First-principles data

YGe2 (I4/mmm)
functional: r2SCAN
density: 6.170 g/cm³
mean distance to the nearest neighbour: 2.813 Å
lattice constant a: 3.561 Å
lattice constant c: 9.942 Å
shortest distance from Y to another atom: 3.000 Å

RbTlAg2Te2 (Pnnm), P2/m order with 75% unlike pairs
functional: HSE06
density: 6.340 g/cm³
mean distance to the nearest neighbour: 3.079 Å

C10H6Br6N2O2 (P-1)
functional: rVV10
density: 2.822 g/cm³
mean distance to the nearest neighbour: 1.367 Å
lattice constant a: 5.942 Å
lattice constant b: 5.998 Å
lattice constant c: 11.18 Å
mean distance from the Br site to its first shell of neighbours: 1.979 Å

C52H46Se4 (P-1)
functional: HSE06+D3
density: 1.408 g/cm³
mean distance to the nearest neighbour: 1.159 Å
lattice constant a: 9.075 Å
lattice constant b: 10.83 Å
lattice constant c: 12.04 Å
mean distance from the Se site to its first shell of neighbours: 1.795 Å

hexagonal triuranium octoxide
functional: PBEsol
density: 8.564 g/cm³
mean distance to the nearest neighbour: 2.105 Å
lattice constant a: 6.761 Å
lattice constant c: 4.124 Å
shortest distance from U to another atom: 2.063 Å
experimental value: U3O8 (α, Amm2): density 8.3 g/cm³ (theoretical density)

Ta3WCN2 (Imm2)
functional: r2SCAN
density: 15.49 g/cm³
mean distance to the nearest neighbour: 2.148 Å
lattice constant a: 4.380 Å
lattice constant b: 4.386 Å
lattice constant c: 8.558 Å
mean distance from the Ta site to its first shell of neighbours: 2.194 Å

K4AuH3 (Fmmm)
functional: PBEsol
density: 2.887 g/cm³
mean distance to the nearest neighbour: 2.845 Å
lattice constant a: 8.686 Å
lattice constant b: 11.80 Å
lattice constant c: 15.99 Å
mean distance from the K site to its 6 nearest neighbours: 2.971 Å

Mn3Sb (Cmcm)
functional: r2SCAN
density: 6.534 g/cm³
mean distance to the nearest neighbour: 2.769 Å
lattice constant a: 4.071 Å
lattice constant b: 17.64 Å
lattice constant c: 4.057 Å
mean distance from the Sb site to its 9 nearest neighbours: 2.865 Å